Simulation summary

formula, case, theory, remark, principal ⁸⁹Y hyperfine value (smallest in size) [MHz], principal ⁸⁹Y hyperfine value (middle in size) [MHz], principal ⁸⁹Y hyperfine value (largest in size) [MHz]
cubic Y2O3, "defect pair of Y-site Zr and O-site F, charge -1, spin 1/2, on the Y site with 6 O at a mean 2.28 Å, about C1 symmetry, nucleus: Y with 6 O at 2.23 to 2.36 Å, 3.76 Å from the atom with the most spin", DFT-HSE06, "hardly checked against measurements for such a metal; the orbital term is left out, and may be large; the isotropic part lacks core polarization", -14.8, -15.7, -22.7